Simulation summary

## tetragonal (P42/nmc) HfO2 with La on 12.5% of the cation sites and Mo on 6.25% of the cation sites, stress-free, one quasi-random Hf26La4Mo2O64 cell
DFT-LDA results
remark: not checked against measurements; the tetragonal cell is distorted, and is tetragonal only on average
tr(ε<sub>∞</sub>)/3: 5.31